DFT results

4H-carborundum, S on the Si site neighboring a vacant Si site, lowest-energy state along the hop path by DFT-r2SCAN (remark: a rival form or path lies close; not checked against measurements) -> lowest principal value of the elastic dipole (positive if it expands the crystal) (charge -2, Fermi level at the valence band top) -8.5 eV, middle principal value of the elastic dipole (positive if it expands the crystal) (charge -2, Fermi level at the valence band top) -1.0 eV, highest principal value of the elastic dipole (positive if it expands the crystal) (charge -2, Fermi level at the valence band top) 5.3 eV
BN in F-43m, interstitial C, in the lowest form on its migration path by DFT-PBEsol (remark: not checked against measurements) -> lowest principal value of the elastic dipole (positive if it expands the crystal) (charge +2, Fermi level at the valence band top) 13.9 eV, middle principal value of the elastic dipole (positive if it expands the crystal) (charge +2, Fermi level at the valence band top) 22.1 eV, highest principal value of the elastic dipole (positive if it expands the crystal) (charge +2, Fermi level at the valence band top) 43.2 eV
anatase titania, C interstitial defect, lowest-energy state along the hop path by DFT-PBEsol (remark: not checked against measurements) -> lowest principal value of the elastic dipole (positive if it expands the crystal) (charge +4, Fermi level at the valence band top) 16.0 eV, middle principal value of the elastic dipole (positive if it expands the crystal) (charge +4, Fermi level at the valence band top) 17.3 eV, highest principal value of the elastic dipole (positive if it expands the crystal) (charge +4, Fermi level at the valence band top) 18.7 eV
beta-trisilicon tetranitride in P63/m, N interstitial, lowest formation energy configuration for each q by DD-r2SCAN (remark: the supercell may bias an open shell's anisotropy; not checked against measurements) -> lowest principal value of the elastic dipole (positive if it expands the crystal) (charge 0) 8.7 eV, middle principal value of the elastic dipole (positive if it expands the crystal) (charge 0) 15.8 eV, highest principal value of the elastic dipole (positive if it expands the crystal) (charge 0) 31.3 eV
wurtzite gallium(III) nitride in P63mc, Au interstitial defect, lowest formation energy configuration for each q by DFT-HSE06 (remark: not checked against measurements) -> lowest principal value of the elastic dipole (positive if it expands the crystal) (charge +1, Fermi level at the valence band top) 23.1 eV, middle principal value of the elastic dipole (positive if it expands the crystal) (charge +1, Fermi level at the valence band top) 26.7 eV, highest principal value of the elastic dipole (positive if it expands the crystal) (charge +1, Fermi level at the valence band top) 36.6 eV
wurtzite aluminium nitride, vanadium interstitial defect, lowest-energy state along the hop path by DFT-PBEsol (remark: depends on the cell's size; a rival form or path lies close; the supercell may bias an open shell's anisotropy; not checked against measurements) -> lowest principal value of the elastic dipole (positive if it expands the crystal) (charge +2, Fermi level at the valence band top) 9.3 eV, middle principal value of the elastic dipole (positive if it expands the crystal) (charge +2, Fermi level at the valence band top) 9.3 eV, highest principal value of the elastic dipole (positive if it expands the crystal) (charge +2, Fermi level at the valence band top) 18.4 eV
MnP-type NiSi in Pnma, Sb on Ni's site by DFT-PBEsol (remark: not checked against measurements) -> lowest principal value of the elastic dipole (positive if it expands the crystal) 15.8 eV, middle principal value of the elastic dipole (positive if it expands the crystal) 21.6 eV, highest principal value of the elastic dipole (positive if it expands the crystal) 24.8 eV
c-elemental silicon, B interstitial defect, lowest formation energy configuration for each q by DD-r2SCAN -> lowest principal value of the elastic dipole (positive if it expands the crystal) (charge -1, Fermi level at the valence band top) -7.1 eV, middle principal value of the elastic dipole (positive if it expands the crystal) (charge -1, Fermi level at the valence band top) -6.4 eV, highest principal value of the elastic dipole (positive if it expands the crystal) (charge -1, Fermi level at the valence band top) 15.5 eV
α-quartz germanium oxide, oxygen divacancy, lowest formation energy configuration for each q by DD-r2SCAN (remark: not checked against measurements) -> lowest principal value of the elastic dipole (positive if it expands the crystal) (charge 0) -10.1 eV, middle principal value of the elastic dipole (positive if it expands the crystal) (charge 0) -2.8 eV, highest principal value of the elastic dipole (positive if it expands the crystal) (charge 0) -0.8 eV
Si2N2O (disilicon dinitride oxide) in Cmc21, Sb on the Si site, lowest formation energy configuration for each q by DD-r2SCAN (remark: not checked against measurements) -> lowest principal value of the elastic dipole (positive if it expands the crystal) (charge +1, Fermi level at the valence band top) 4.5 eV, middle principal value of the elastic dipole (positive if it expands the crystal) (charge +1, Fermi level at the valence band top) 5.9 eV, highest principal value of the elastic dipole (positive if it expands the crystal) (charge +1, Fermi level at the valence band top) 7.9 eV
khatyrkite (copper dialuminide), Ta on the Cu site by DFT-PBEsol (remark: not checked against measurements) -> lowest principal value of the elastic dipole (positive if it expands the crystal) 9.1 eV, middle principal value of the elastic dipole (positive if it expands the crystal) 9.1 eV, highest principal value of the elastic dipole (positive if it expands the crystal) 10.6 eV
wurtzite zinc(II) oxide in P63mc, Si on the Zn site neighboring a vacant Zn site, lowest formation energy configuration for each q by HSEsol (remark: not checked against measurements) -> lowest principal value of the elastic dipole (positive if it expands the crystal) (charge +2, Fermi level at the valence band top) 1.0 eV, middle principal value of the elastic dipole (positive if it expands the crystal) (charge +2, Fermi level at the valence band top) 2.9 eV, highest principal value of the elastic dipole (positive if it expands the crystal) (charge +2, Fermi level at the valence band top) 4.6 eV
α-quartz SiO2 in P3221, interstitial P, in the lowest form on its migration path by DFT-PBEsol (remark: a rival form or path lies close; not checked against measurements) -> lowest principal value of the elastic dipole (positive if it expands the crystal) (charge -1, Fermi level at the valence band top) 1.8 eV, middle principal value of the elastic dipole (positive if it expands the crystal) (charge -1, Fermi level at the valence band top) 9.6 eV, highest principal value of the elastic dipole (positive if it expands the crystal) (charge -1, Fermi level at the valence band top) 13.1 eV
cubic yttrium(III) oxide in Ia-3, N on the O site neighboring a vacant Y site, lowest formation energy configuration for each q by DFT-r2SCAN (remark: the supercell may bias an open shell's anisotropy; not checked against measurements) -> lowest principal value of the elastic dipole (positive if it expands the crystal) (charge 0) -4.1 eV, middle principal value of the elastic dipole (positive if it expands the crystal) (charge 0) 7.0 eV, highest principal value of the elastic dipole (positive if it expands the crystal) (charge 0) 8.4 eV
HfZrO4 (hafnium zirconate) in Pc, Mg on the Hf site, atomically ordered alloy, global-minimum geometry for each charge state q by DFT-HSE06 (remark: not checked against measurements) -> lowest principal value of the elastic dipole (positive if it expands the crystal) (charge -2, Fermi level at the valence band top) -1.2 eV, middle principal value of the elastic dipole (positive if it expands the crystal) (charge -2, Fermi level at the valence band top) 4.9 eV, highest principal value of the elastic dipole (positive if it expands the crystal) (charge -2, Fermi level at the valence band top) 6.4 eV
diamond-cubic germanium, Te-vacancy complex, lowest-energy state along the hop path by DFT-HSE06 (remark: the same calculation in r2SCAN missed its lab check) -> lowest principal value of the elastic dipole (positive if it expands the crystal) (charge -2, Fermi level at the valence band top) -3.6 eV, middle principal value of the elastic dipole (positive if it expands the crystal) (charge -2, Fermi level at the valence band top) -2.4 eV, highest principal value of the elastic dipole (positive if it expands the crystal) (charge -2, Fermi level at the valence band top) -2.4 eV
sapphire (aluminium oxide), oxygen divacancy, lowest formation energy configuration for each q by DFT-r2SCAN (remark: not checked against measurements) -> lowest principal value of the elastic dipole (positive if it expands the crystal) (charge +2, Fermi level at the valence band top) -4.4 eV, middle principal value of the elastic dipole (positive if it expands the crystal) (charge +2, Fermi level at the valence band top) 1.6 eV, highest principal value of the elastic dipole (positive if it expands the crystal) (charge +2, Fermi level at the valence band top) 16.6 eV
A-lanthanum(III) oxide, Zn interstitial defect, lowest-energy state along the hop path by DFT-PBEsol (remark: not checked against measurements) -> lowest principal value of the elastic dipole (positive if it expands the crystal) (charge 0) 5.4 eV, middle principal value of the elastic dipole (positive if it expands the crystal) (charge 0) 11.3 eV, highest principal value of the elastic dipole (positive if it expands the crystal) (charge 0) 11.7 eV
m-hafnium dioxide, As interstitial defect, lowest-energy state along the hop path by DFT-PBEsol (remark: not checked against measurements) -> lowest principal value of the elastic dipole (positive if it expands the crystal) (charge -1, Fermi level at the valence band top) 9.7 eV, middle principal value of the elastic dipole (positive if it expands the crystal) (charge -1, Fermi level at the valence band top) 17.1 eV, highest principal value of the elastic dipole (positive if it expands the crystal) (charge -1, Fermi level at the valence band top) 26.9 eV
monoclinic zirconium oxide, He interstitial defect, lowest-energy state along the hop path by DFT-HSE06 (remark: not checked against measurements) -> lowest principal value of the elastic dipole (positive if it expands the crystal) (charge 0) 1.5 eV, middle principal value of the elastic dipole (positive if it expands the crystal) (charge 0) 3.2 eV, highest principal value of the elastic dipole (positive if it expands the crystal) (charge 0) 4.6 eV
C in Fd-3m, N on C's site next to interstitial C, in its lowest form at each charge by DD-r2SCAN -> lowest principal value of the elastic dipole (positive if it expands the crystal) (charge +1, Fermi level at the valence band top) 10.2 eV, middle principal value of the elastic dipole (positive if it expands the crystal) (charge +1, Fermi level at the valence band top) 18.6 eV, highest principal value of the elastic dipole (positive if it expands the crystal) (charge +1, Fermi level at the valence band top) 57.3 eV
zinc-blende gallium(III) phosphide, P interstitial, lowest formation energy configuration for each q by DFT-HSE06 (remark: not checked against measurements) -> lowest principal value of the elastic dipole (positive if it expands the crystal) (charge +1, Fermi level at the valence band top) 6.7 eV, middle principal value of the elastic dipole (positive if it expands the crystal) (charge +1, Fermi level at the valence band top) 10.2 eV, highest principal value of the elastic dipole (positive if it expands the crystal) (charge +1, Fermi level at the valence band top) 21.3 eV
beta-gallia in C2/m, Sn on the Ga site neighboring a vacant Ga site, lowest formation energy configuration for each q by DFT-HSE06 (remark: not checked against measurements) -> lowest principal value of the elastic dipole (positive if it expands the crystal) (charge -2, Fermi level at the valence band top) -1.2 eV, middle principal value of the elastic dipole (positive if it expands the crystal) (charge -2, Fermi level at the valence band top) 9.3 eV, highest principal value of the elastic dipole (positive if it expands the crystal) (charge -2, Fermi level at the valence band top) 17.4 eV
rock-salt magnesia, F on the O site neighboring a vacant Mg site, lowest formation energy configuration for each q by DFT-r2SCAN (remark: not checked against measurements) -> lowest principal value of the elastic dipole (positive if it expands the crystal) (charge -1, Fermi level at the valence band top) 0.9 eV, middle principal value of the elastic dipole (positive if it expands the crystal) (charge -1, Fermi level at the valence band top) 3.1 eV, highest principal value of the elastic dipole (positive if it expands the crystal) (charge -1, Fermi level at the valence band top) 3.1 eV
C54-titanium disilicide, H interstitial defect, lowest-energy state along the hop path by RPBE (remark: a rival form or path lies close; not checked against measurements) -> lowest principal value of the elastic dipole (positive if it expands the crystal) 1.1 eV, middle principal value of the elastic dipole (positive if it expands the crystal) 2.0 eV, highest principal value of the elastic dipole (positive if it expands the crystal) 2.8 eV
zinc-blende AlAs in F-43m, interstitial H next to interstitial H, in its lowest form at each charge by DFT-r2SCAN (remark: not checked against measurements) -> lowest principal value of the elastic dipole (positive if it expands the crystal) (charge 0) 1.7 eV, middle principal value of the elastic dipole (positive if it expands the crystal) (charge 0) 2.7 eV, highest principal value of the elastic dipole (positive if it expands the crystal) (charge 0) 2.7 eV
sphalerite (zinc(II) sulfide), H interstitial defect, lowest formation energy configuration for each q by DD-r2SCAN (remark: not checked against measurements) -> lowest principal value of the elastic dipole (positive if it expands the crystal) (charge -1, Fermi level at the valence band top) 0.4 eV, middle principal value of the elastic dipole (positive if it expands the crystal) (charge -1, Fermi level at the valence band top) 2.0 eV, highest principal value of the elastic dipole (positive if it expands the crystal) (charge -1, Fermi level at the valence band top) 3.0 eV
zinc-blende InP in F-43m, N on P's site next to a vacancy of P, in the lowest form on its migration path by DFT-HSE06 (remark: a rival form or path lies close; the same calculation in r2SCAN missed its lab check) -> lowest principal value of the elastic dipole (positive if it expands the crystal) (charge +1, Fermi level at the valence band top) -19.4 eV, middle principal value of the elastic dipole (positive if it expands the crystal) (charge +1, Fermi level at the valence band top) -13.1 eV, highest principal value of the elastic dipole (positive if it expands the crystal) (charge +1, Fermi level at the valence band top) -8.8 eV
CaF2 in Fm-3m, vacancy of Ca next to interstitial H, in its lowest form at each charge by HSEsol (remark: not checked against measurements) -> lowest principal value of the elastic dipole (positive if it expands the crystal) (charge -1, Fermi level at the valence band top) 3.3 eV, middle principal value of the elastic dipole (positive if it expands the crystal) (charge -1, Fermi level at the valence band top) 6.2 eV, highest principal value of the elastic dipole (positive if it expands the crystal) (charge -1, Fermi level at the valence band top) 6.6 eV
HfSiO4 in I41/amd, vacancy of O next to interstitial H, in its lowest form at each charge by DFT-HSE06 (remark: not checked against measurements) -> lowest principal value of the elastic dipole (positive if it expands the crystal) (charge -1, Fermi level at the valence band top) -8.6 eV, middle principal value of the elastic dipole (positive if it expands the crystal) (charge -1, Fermi level at the valence band top) -0.9 eV, highest principal value of the elastic dipole (positive if it expands the crystal) (charge -1, Fermi level at the valence band top) 5.8 eV
fluorite-type CoSi2 in Fm-3m, Ru on Co's site next to a vacancy of Co, in the lowest form on its migration path by DFT-r2SCAN (remark: a rival form or path lies close; not checked against measurements) -> lowest principal value of the elastic dipole (positive if it expands the crystal) -1.3 eV, middle principal value of the elastic dipole (positive if it expands the crystal) 2.7 eV, highest principal value of the elastic dipole (positive if it expands the crystal) 4.7 eV
bixbyite indium sesquioxide, Ga on the In site neighboring a vacant In site, lowest-energy state along the hop path by DFT-PBEsol (remark: a rival form or path lies close; not checked against measurements) -> lowest principal value of the elastic dipole (positive if it expands the crystal) (charge -3, Fermi level at the valence band top) -5.6 eV, middle principal value of the elastic dipole (positive if it expands the crystal) (charge -3, Fermi level at the valence band top) -1.5 eV, highest principal value of the elastic dipole (positive if it expands the crystal) (charge -3, Fermi level at the valence band top) -1.1 eV